Calculated properties

crystal & symmetry & system & functional & remark & result \\
\hline
Cd$_5$ZnS$_5$Se & P31m, No. 157 & - & rSCAN & doubtful: it includes the strain energy of another functional's geometry & ΔH$_f$ -0.8 eV per atom \\
CoCu & P-6m2, No. 187 & - & RPBE & - & DOS within ~0.2 eV of E$_F$ 0.926 states/eV per atom; Fermi-surface average of v$_F$ 3.387 10⁵ m/s; spin polarization near the Fermi level -64.71 %; maximum local spin moment 1.660 μ_B \\
Zr$_2$SnO$_3$ & P-6m2, No. 187 & on the lattice of Zr2PbO3 & r2SCAN & - & DOS within ~0.2 eV of E$_F$ 0.567 states/eV per atom \\
InGaNAs & R3m, No. 160 & - & LAK & doubtful: the k-mesh, or the interpolation on it, may be too coarse & DOS within ~0.2 eV of E$_F$ 0.069 states/eV per atom \\
Hf$_2$ZrS$_6$ & - & isolated sheet, -2% biaxial strain in its plane & PBEsol & - & hole effective mass (harmonic mean over directions) 0.228 m_e; mean normal membrane stress (tension positive) -2.134 N/m \\
Sr$_2$HfZrO$_6$ & P2$_1$/c, No. 14 & +2.4% biaxial strain in the (001) plane, other dimensions held & r2SCAN & - & strain-induced change in total energy 17.68 meV/atom; average in-plane normal stress (+ tensile, − compressive) 8.432 GPa \\
Mg$_2$GeSiO$_6$ & R3, No. 146 & - & r2SCAN & - & m$_e$* 0.42 m_e \\
CoNiSi$_4$ & P4/mmm, No. 123 & -3.6% biaxial strain in the (001) plane, other dimensions held & GFN1-xTB (tight binding) & - & strain-induced change in total energy 34.85 meV/atom; average in-plane normal stress (+ tensile, − compressive) -12.36 GPa \\